Zn diffusion along the Σ13 (320)[001] symmetric tilt grain boundary in fcc Cu; PBEsol (remark: the same calculation in r2SCAN missed its lab check; may depend on the cell's width); minimum activation energy over directions, referenced to bulk diffusion -1.15 eV; ΔQ + E_seg for the direction of lowest activation energy, with ΔQ = Q_gb − Q_bulk -1.34 eV